With r²SCAN, we obtain for InGeP (space group P6₃mc) (remark: doubtful) a c-axis length of 11.47 Å and a closest interatomic contact involving indium of 3.009 Å.
With r2SCAN+D3(BJ), we obtain for Sn₃S₂SeTe₃ (space group R3) (remark: doubtful: two programs disagree under rev-vdW-DF2) a c-axis length of 19.08 Å.
With GGA-PBEsol, we obtain for DyCuNiGe2 (space group I-4m2) (-3% uniaxial strain along [100]) a c-axis length of 10.11 Å, a crystal density of 9.025 g/cc, an average nearest-neighbor distance of 2.495 Å, a d_min(Dy–first shell) of 3.055 Å, a maximum distance from Dy to its first-shell neighbors of 3.267 Å and a ⟨ε_⊥⟩ of 0.869 %.
Calculations on Ge₂Sb₂Se₅ (space group Cm) (+0.5% [100] uniaxial strain) with r²SCAN (remark: doubtful: the cells may differ in a second way, such as a distortion that only some of them made, so their differences needn't come from the stated change) yield a c-axis length of 9.060 Å, a crystal density of 5.454 g/cc, an average nearest-neighbor distance of 2.611 Å, a d_min(Sb–first shell) of 2.622 Å, a maximum distance from Sb to its first-shell neighbors of 3.127 Å and a ⟨ε_⊥⟩ of -0.521 %.
Calculations on RbLiSe (space group P4/nmm) (+2.4% uniaxial strain along [100]) with GGA-PBEsol yield a c-axis length of 7.370 Å, a crystal density of 3.634 g/cc, an average nearest-neighbor distance of 2.881 Å, a d_min(Rb–first shell) of 3.377 Å, a maximum distance from Rb to its first-shell neighbors of 4.046 Å and a ⟨ε_⊥⟩ of -0.575 %.
With r²SCAN, we obtain for MnRh₅Cu₂ (space group I4/mmm) (ε_biax = +0.8% in the (100) plane) a c-axis length of 14.78 Å, a crystal density of 10.86 g/cc, an average nearest-neighbor distance of 2.628 Å, a d_min(Rh–first shell) of 2.619 Å, a maximum distance from Rh to its first-shell neighbors of 2.685 Å and a lattice strain Δd/d_0 of the (100) planes of -0.908 %.
With GGA-PBEsol, we obtain for BaCaCd₂Bi₄ (space group Imma) (remark: doubtful) a c-axis length of 22.13 Å.
With GGA-PBEsol, we obtain for Na2MnSiSe4 (space group P-4) (+0.5% biaxial strain in the (100) plane) a c-axis length of 8.923 Å, a crystal density of 3.615 g/cc, an average nearest-neighbor distance of 2.477 Å, a d_min(Se–first shell) of 2.288 Å, a maximum distance from Se to its first-shell neighbors of 2.476 Å and a lattice strain Δd/d_0 of the (100) planes of -0.447 %.